* C15 V<sub>2</sub>Ta, bismuth dopant on a tantalum site, x_Bi = 12.5%: DFT-r2SCAN DOS within ~0.4 eV of E<sub>F</sub> 1.046 states/eV per atom
* Ta<sub>2</sub>Si in I4/mcm, ruthenium dopant on a tantalum site, substitution level 1/16: DFT-HSE06 DOS within ~0.4 eV of E<sub>F</sub> 0.420 states/eV per atom
* alpha-TcCl<sub>3</sub>, iron dopant on a technetium site, substitution level 1/6: r2SCAN+D3(BJ) net μ<sub>spin</sub> per cell 1 Bohr magnetons
* Cs<sub>2</sub>SO<sub>3</sub> in P-3m1: DFT-HSE06 calculated band gap E<sub>g</sub> 5.5 eV
* Cu<sub>2</sub>LaSrAs<sub>2</sub> in P-3m1: BLYP DOS within ~0.4 eV of E<sub>F</sub> 0.336 states/eV per atom
* CdI2-type TiTe<sub>2</sub>, chromium dopant on a titanium site, substitution level 1/9: HSE12 net μ<sub>spin</sub> per cell 2.77 Bohr magnetons, maximum atom-resolved spin moment 3.253 Bohr magnetons
* TaPt3Se8 in P-3m1, S substituting for Se (site 2 of 4), 1 in 24: HSE06+D3(BJ) (remark: doubtful: it includes the strain energy of another functional's geometry) energy of substitution -0.1 eV
* Zn<sub>3</sub>Cd<sub>2</sub>SSe<sub>4</sub> in C2: Stillinger-Weber (force field) (remark: without LO-TO splitting) top zone-centre optical mode 427 cm⁻¹
* AlCoIrTi in P4mm, nickel dopant on an iridium site, substitution level 1/8: DFT-r2SCAN energy of substitution 0.9 eV
* Ag<sub>4</sub>Pt<sub>7</sub> (001) surface in C2/m, d<sub>slab</sub> = 20.1 Å: SG4 (remark: doubtful: it includes the strain energy of another functional's geometry) surface energy 1.9 J/m²
* SnMnNa₂O₄ in P2/m, neutral H interstitial, 32-atom cell, from the pure elements: N12 (remark: doubtful: it includes the strain energy of another functional's geometry) E<sub>f</sub> 1.4 eV
* Li<sub>2</sub>HCl in R-3m: DFT-PBEsol lowest optical phonon frequency at Γ (imaginary shown as negative) 231.3 cm⁻¹
* Zr<sub>2</sub>Hf<sub>3</sub>S<sub>2</sub>Se<sub>8</sub>, two-dimensional structure: DFT-r2SCAN CBM depth below vacuum 5.0 eV
* β-InSe in P6<sub>3</sub>/mmc, two-dimensional structure, 1 ML: r2SCAN+rVV10 energy of cleavage 0.2 J/m²
* HfCoSi in P4/nmm, (100) surface, 7.4 Å film: BEEF-vdW calculated band gap E<sub>g</sub> 0.0 eV
* PtRh<sub>7</sub> in Fm-3m, palladium dopant on a platinum site, substitution level 1/4: DFT-PBEsol energy of substitution 0.4 eV
* scheelite-type VYO<sub>4</sub> in I4<sub>1</sub>/a, nickel dopant on a vanadium site, x_Ni = 25%: DFT-HSE06 a 5.033 Å, c-axis length 11.26 Å
* Ir<sub>4</sub>Sb<sub>4</sub>Se<sub>3</sub>S in R3: DFT-HSE06 energy of mixing ΔE<sub>mix</sub> (reference states: IrSbSe and IrSbS, both in space group P213) 8.694 meV per atom
* IrNiSi in P4/nmm: DFT-PBEsol heat of formation -0.5 eV per atom
* Ta2Nb4VN7 in P-6m2: DFT-PBEsol heat of formation -1.3 eV per atom
* GaAlP2 in Pmm2, neutral Al-on-Ga antisite (site 2 of 2), 48-atom cell: DFT-r2SCAN average outward breathing displacement of the defect's nearest neighbours 0.003 Å, greatest distance moved by any host atom 0.004 Å
* TiFe2Al in Fm-3m: DFT-PBEsol volume per atom 12 Å³ per atom
* Mn4GaAl5 in C2/m, (010) surface, 7.9 Å film: WC (remark: doubtful: it includes the strain energy of another functional's geometry) surface energy 1.9 J/m²
* TlCa<sub>3</sub>N in Pm-3m, neutral nitrogen vacancy, 40 atoms/cell: DFT-r2SCAN average outward breathing displacement of the defect's nearest neighbours 0.194 Å, greatest distance moved by any host atom 0.194 Å
* AgNi<sub>2</sub>Zr<sub>2</sub> in P4/mbm, copper dopant on a nickel site, substitution level 1/12: DFT-r2SCAN a 7.096 Å, c-axis length 3.285 Å, average distance from the dopant site to its 9 nearest neighbors 2.709 Å, relative change in volume per atom 0.432 %
* Hf<sub>8</sub>C<sub>3</sub>N<sub>2</sub> in C2/m, neutral carbon vacancy (site 2 of 2), 26 atoms/cell: DFT-HSE06 DOS within ~0.4 eV of E<sub>F</sub> 0.404 states/eV per atom
* RhSbSe4 in C2/m: PBEsol+DMFT maximum dynamically screened moment of a d shell in the paramagnetic state 0.000 Bohr magnetons, largest instantaneous d-shell magnetic moment 1.201 Bohr magnetons
* Hf<sub>4</sub>SSe<sub>6</sub>Te in Cm, neutral tellurium on the selenium site (site 4 of 6), 36-atom supercell, referenced to the pure elements: rVV10 E<sub>f</sub> 0.8 eV
* CoScH<sub>3</sub> in Cmcm: DFT-HSE06 DOS within ~0.4 eV of E<sub>F</sub> 0.101 states/eV per atom
* Ti<sub>2</sub>Ca<sub>2</sub>S<sub>3</sub>O<sub>3</sub> in Fmm2: DFT-r2SCAN heat of formation -2.6 eV per atom
* SnRuSe in P2<sub>1</sub>/c: PET-OMAD-S (machine-learned potential) heat of formation -0.3 eV per atom
* BaO (10-10) surface in P6<sub>3</sub>/mmc, d<sub>slab</sub> = 7.8 Å: HSEsol (remark: doubtful: it includes the strain energy of another functional's geometry) surface energy 0.5 J/m²